According to rev-vdW-DF2, Ti6Ru7Al16 [Fm-3m] has an average DOS within approximately ±0.4 eV of the Fermi level of 0.761 states/eV per atom.

At the r2SCAN+D3(BJ) level, a Br substitutional on Se (BrSe) in 2H-niobium diselenide (1 out of 16) (remark: doubtful: the cells may differ in a second way, such as a distortion that only some of them made, so their differences needn't come from the stated change) shows an average DOS within approximately ±0.4 eV of the Fermi level of 0.565 states/eV per atom.

At the PBEsol level, tetragonal Zr$_4$CN (110) [#109] (t$_{film}$ = 10.8 Å) shows an E$_{vac}$ − E$_F$ of 3.1 eV.

According to PBEsol, monoclinic KI$_2$ [#12] has a volumetric mass density of 3.218 g/cc, a mean distance to the closest neighbouring atom of 3.195 Å, a unit-cell edge length a of 9.395 Å, a unit-cell parameter c of 13.30 Å and a mean nearest-neighbour distance of I of 3.071 Å.